First-principles data

the (001) CaCoGa4 surface (Pmma, No. 51) (13.5 Å film) was studied in HSE06 hybrid DFT (remark: doubtful: it includes the strain energy of another functional's geometry), where its surface energy σ equals 1.0 J/m2.